## FeCoB$_8$ (space group #10)
r2SCAN results
bulk modulus K: 272 GPa

## Y2Si3O9 (space group P63/mcm)
r2SCAN results
volume: 13.3 Å³ per atom

## Y$_2$Bi$_{12}$PtRuO$_{24}$ (space group #148)
r2SCAN results
modulus of elasticity in shear: 31 GPa
E-modulus: 80 GPa

## GaRhSe$_3$ (space group #62)
r2SCAN results
formation energy: -0.62 eV per atom

## ZnBeTe$_2$ (space group #115), hydrogen interstitial (H$_{i}$)
the study of a defect (r²SCAN+rVV10, against HSE06's band edges) results
defect formation energy at mid-gap under the most favorable growth conditions: 1.53 eV

## MgCo10Zn4Si5 (space group P4/mmm)
r2SCAN results
max. atomic moment: 0.64 μ_B
magnetization: 0.00 T
magnitude of the spin polarization at the Fermi level: 0.00 %
ferromagnetic stabilization energy relative to the lowest competing magnetic order: -14 meV per magnetic atom

## MnCu$_3$As$_2$ (0 0 1) (space group #99), slab: large
the study of adsorption in BEEF-vdW (on RPBE's structures) results
BEEF-vdW ensemble uncertainty in the H adsorption energy: 0.15 eV
Bayesian error estimate for the CO adsorption energy (BEEF-vdW): 0.25 eV
BEEF-vdW ensemble spread of the difference between the H* and CO* binding energies: 0.14 eV

## Ca2NiRu2 (space group R-3m)
PBEsol results
bulk modulus K: 48 GPa

## HfTaO$_3$N (space group #4)
r2SCAN results
total magnetic moment per atom: 0.00 μ_B/atom

## Ti$_3$Al$_{25}$ (0001) (space group #166)
r2SCAN results
surface energy γ: 0.90 J m⁻²

## calcium ferrite-type MgAl2O4 (space group Pnma)
r2SCAN results
formation energy: -3.16 eV per atom
expt.: MgAl2O4 (Fd-3m): formation enthalpy = -2299.1 kJ/mol (298.15 K, oxide melt solution calorimetry)

## Ba$_4$Ir$_6$O$_{19}$ (space group #197)
HSE06 results
theoretical direct band gap: 0.70 eV

## V$_9$Mn$_8$Fe$_2$ (space group #166)
r2SCAN results
formation energy: -0.20 eV per atom

## SrLa$_3$Cr$_2$Ru$_2$O$_{12}$ (space group #1)
r²SCANh results
total magnetic moment per atom: 0.15 μ_B/atom

## Ti$_4$Hg$_2$C$_3$ (space group #164)
r2SCAN results
modulus of elasticity in shear: 70 GPa
E-modulus: 182 GPa

## TaSbO$_5$ (space group #9)
r²SCAN+rVV10 results
density ρ: 7.82 g/cm3
formation energy with respect to competing phases: -18 meV per atom
cohesive energy: 5.96 eV per atom